First-principles data

ε-TaN(10-11) surface reaction Ta(CH3)2(NH2)Cl2(ad) + H(ad) → Ta(CH3)(NH2)Cl2(ad) + CH4(ad) (N termination)
functional: rev-vdW-DF2
remark: this method puts whole depositions too far uphill; a bond is so stretched that an adsorbate may be little more than its pieces
reaction energy for separately adsorbed reactants and products: 0.04 eV

a-Ta3N5, reaction Ta-N + NH3 → Ta-NH2 + H-N of one molecule with one Ta-N bond, attack on the Ta of one TaN6 unit, at a 2.2 Å bond selected for a low-lying TS and product, leaving N shared by 3 Ta at 94° and 172° to that bond
functional: r²SCAN on r²SCAN+rVV10 geometries
remark: the same calculation in r2SCAN+rVV10 missed its lab check on reaction energies; a learned potential made the glass; other bonds change too; the search is unsure in glasses with a metal; the attacked bond doesn't fully break
energy of reaction from the separated gas molecule and glass, negative when energetically favored: -0.29 eV

pristine AlN(10-10), reaction Si2H6(g) → SiH3* + SiH3* (dissociative adsorption; SiH3 goes to the N atom and SiH3 to the Al atom) at two top atoms that face each other across a trough (bare Al and bare N), cell area 1.23 nm²
functional: RPBE//r²SCAN+rVV10
remark: not checked against measurements; other bonds change too; the product isn't quite the equation's
relative energy of the product (non-interacting reactants taken as zero): -1.03 eV

surface reaction Al(CH3)ClI* → Al(CH3)Cl* + I* over η2-CuAl(001) (Al/Cu termination, b < c < a setting)
functional: r²SCAN+rVV10//rev-vdW-DF2
remark: this method puts whole depositions too far uphill
reaction energy for separately adsorbed reactants and products: 0.23 eV

CH4* dissociation to CH3* and H* on the Al/Co-terminated CoAl(110) surface at a preadsorbed Al(CH3) coverage of 6.6 nm⁻², supercell area of 0.91 nm²
functional: optB88-vdW//rev-vdW-DF2
remark: not checked against measurements; the layer rearranges into a higher form than its reference, and a lower one may exist
reaction energy for separately adsorbed reactants and products: 0.88 eV

otherwise H-covered Si(001)-2×1, reaction F* + H* → HF(g) (recombinative desorption) at facing atoms of two dimer rows (Ge-F and Ge-H), 2.36 nm² cell
functional: RPBE//r²SCAN+rVV10
remark: not checked against measurements; a state with two lone dangling bonds may have a lower, spin-polarized form
reaction energy to the separated products: 1.76 eV
energy of reaction to the adsorbed products, without desorption: 1.62 eV
energy required to desorb the gaseous product: 0.14 eV

α-Al2O3(0001) covered by 5.1 terminal OH and 5.1 bridging OH groups per nm², etch step *Al + *OH + HBr(g) → *Al-Br + H2O(g) (HBr turning OH into H2O), cell area 1.37 nm²
functional: rev-vdW-DF2//r²SCAN+rVV10
remark: not checked against measurements
reaction energy E_rxn (separated reactants to separated products, best of the sites sampled): -0.33 eV

surface reaction of adsorbed SiH4 with adsorbed F, giving adsorbed SiH3 and HF, on Si-terminated tetragonal WSi2(112) carrying 16.9 pre-adsorbed F per nm², supercell area of 1.24 nm²
functional: optB88-vdW//rev-vdW-DF2
remark: not checked against measurements; the surface itself rearranges; the layer rearranges into a lower form than its reference; the layer rearranges into a higher form than its reference, and a lower one may exist; the layer has a lower arrangement that the search missed; may include a further rebuilding of the surface
reaction energy for separately adsorbed reactants and products: 1.03 eV